First-principles data

1. clean α-Al2O3(0001), surface Al atom (bonded to 5 O; 0.7 Å below the adsorbate-free surface's top heavy atom) beside intact adsorbed MgCp2, surface concentration Γ = 0.73 nm⁻²: PBEsol ΔSCF on r2SCAN+rVV10 geometries (remark: its lab check passed, but had no case like this; partly dissociated, with a bond stretched by over 18%; its calibration, in a metal, may not carry over) E_B(Al 2p3/2) (adsorbate-free surface E_vac = 0, calibrated to one experimental line) 78.34 eV
2. clean RuAl(110) slab, surface Al atom (bonded to 6 Ru and Al, and to 2 F of the adsorbate; 0.2 Å above the adsorbate-free surface's top heavy atom) beside reacted WF6 (split into F4W (on Al and Ru) and 2 × F (on Al and Ru)), surface concentration Γ = 1.00 nm⁻²: RPBE ΔSCF on r2SCAN+rVV10 geometries (remark: its lab check passed, but had no case like this; its calibration, in a metal, may not carry over; other products may be lower) Al 2p3/2 core-electron binding energy (CEBE) from E_F on a scale anchored to one measured line 73.01 eV
3. bare Al(111) slab, surface Al atom (bonded to 9 Al, and to C of the adsorbate; 0.1 Å above the adsorbate-free surface's top heavy atom) beside the adsorbed product of the step Mo(CO)6 → Mo(CO)5* + CO*, surface concentration Γ = 0.91 nm⁻²: r2SCAN ΔSCF on r2SCAN+rVV10 geometries (remark: its lab check passed, but had no case like this; the product may have lower forms) Al 2p3/2 core-electron binding energy (CEBE) from E_F on a scale anchored to one measured line 72.93 eV, XPS chemical shift of Al 2p3/2 from the substrate component 0.28 eV, initial-state part of BE(Al 2p3/2) − BE(substrate Al 2p3/2) 0.19 eV, final-state (screening) contribution to the Al 2p3/2 binding energy shift from the substrate line 0.09 eV
4. clean NiAl(110) slab, surface Al atom (bonded to 6 Ni and 4 Al, and to I of the adsorbate; 0.1 Å above the adsorbate-free surface's top heavy atom; one of 2 alike) beside intact adsorbed TiI4, surface concentration Γ = 1.08 nm⁻²: PBEsol ΔSCF on r2SCAN+rVV10 geometries (remark: its lab check passed, but had no case like this; its calibration, in a metal, may not carry over; at best metastable, as a reacted form is lower) Al 2p3/2 core-electron binding energy (CEBE) from E_F on a scale anchored to one measured line 72.75 eV